{"compound": "tetragonal Tm2Ag5In", "space_group": "No. 141", "system": "spin-paired calculation", "method": "DFT (PBE)", "formation energy per atom [eV atom⁻¹]": -0.29}
{"compound": "V4Co4Ge5", "space_group": "P-43m", "method": "DFT (r2SCAN)", "maximum local magnetic moment [μ_B]": 0.78, "saturation magnetisation μ_0M_s [T]": 0.13, "magnitude of the spin polarization at the Fermi level [%]": 62}
{"compound": "rhombohedral SrEuN", "space_group": "No. 160", "method": "r²SCAN+rVV10", "remark": "the magnetic order is undecided", "maximum local magnetic moment [μ_B]": 6.57, "saturation magnetisation μ_0M_s [T]": 0.00, "magnitude of the spin polarization at the Fermi level [%]": 0.0, "min(E_non-FM) − EFM [meV per magnetic atom]": -2}
{"compound": "orthorhombic NaNbO3", "space_group": "No. 63", "method": "DFT (PBE)", "formation energy per atom [eV atom⁻¹]": -2.43, "experiment": "NaNbO3 (Pbcm): formation enthalpy = -1315.9 kJ/mol (298 K)"}
{"compound": "Ca2Hf5O12", "space_group": "P1", "system": "no spin", "method": "DFT (PBE)", "D_calc [g/cm³]": 7.98, "crystal binding energy relative to isolated atoms [eV atom⁻¹]": 7.24}
{"compound": "LiB2H7", "space_group": "Fdd2", "method": "DFT (PBE)", "D_calc [g/cm³]": 0.48, "crystal binding energy relative to isolated atoms [eV atom⁻¹]": 3.20}
{"compound": "K5PdSb2", "space_group": "R-3m", "method": "DFT (r2SCAN)", "D_calc [g/cm³]": 3.14, "decomposition energy ΔEd (compound minus competing phases) [meV atom⁻¹]": 40, "crystal binding energy relative to isolated atoms [eV atom⁻¹]": 2.18, "N(EF) [per eV per atom]": 0.25}
{"compound": "monoclinic Ba3P2Se8", "space_group": "No. 15", "method": "r²SCAN+rVV10", "net magnetization [μB/atom]": 0.00}
{"compound": "cubic SrAuBi", "space_group": "No. 216", "method": "DFT (r2SCAN)", "computed band gap [eV]": 0.00}
{"compound": "tetragonal PbSn2BrF5", "space_group": "No. 99", "method": "hybrid DFT (HSE06)", "computed band gap [eV]": 3.18}
{"compound": "orthorhombic La2SeS2", "space_group": "No. 62", "method": "hybrid DFT (HSE06)", "formation energy per atom [eV atom⁻¹]": -2.37}
{"compound": "tetragonal Mn2AuGe", "space_group": "No. 123", "method": "DFT (r2SCAN)", "formation energy per atom [eV atom⁻¹]": -0.15}
{"compound": "cubic YURh6B2", "space_group": "No. 225", "method": "DFT (PBE)", "formation energy per atom [eV atom⁻¹]": -0.69}
{"compound": "orthorhombic RbAgO2", "space_group": "No. 63", "method": "r²SCANh", "formation energy per atom [eV atom⁻¹]": -0.69}
{"compound": "rhombohedral AlCrV2O6", "space_group": "No. 146", "system": "double counting: following, kelvin: 600", "method": "PBEsol+DMFT at 600 K", "relative spectral weight of the magnetic ions at the poorer edge of that gap [%]": 75}
{"compound": "hexagonal PrAcN2", "space_group": "No. 186", "method": "DFT (r2SCAN)", "remark": "4f levels left out", "computed direct gap Eg^dir [eV]": 1.84}
{"compound": "tetragonal Cs2PbSnTe4", "space_group": "No. 121", "method": "r²SCAN+rVV10", "average volume per atom [Å³/atom]": 40.8}
{"compound": "Ti2SeS3", "space_group": "Pm", "method": "r²SCAN+rVV10", "average volume per atom [Å³/atom]": 20.0}
{"compound": "monoclinic LiPt2O3(OH)3", "space_group": "No. 8", "method": "r²SCAN+D4", "net magnetization [μB/atom]": 0.00}
{"compound": "orthorhombic GeP2", "space_group": "No. 36", "method": "GW (G0W0 from r²SCAN)", "computed band gap [eV]": 2.32}
{"compound": "orthorhombic SrIn2Se4", "space_group": "No. 66", "method": "hybrid DFT (HSE06)", "computed band gap [eV]": 2.64}
{"compound": "monoclinic Ca2FeO3Cl2", "space_group": "No. 12", "method": "r²SCAN+U", "formation energy per atom [eV atom⁻¹]": -2.28}
{"compound": "BaMgZnBi2", "space_group": "P2/m", "method": "DFT (r2SCAN)", "net magnetization [μB/atom]": 0.00}
{"compound": "monoclinic CuCr3V2S8", "space_group": "No. 8", "method": "DFT (r2SCAN)", "maximum local magnetic moment [μ_B]": 2.73, "saturation magnetisation μ_0M_s [T]": 0.00, "min(E_non-FM) − EFM [meV per magnetic atom]": -18}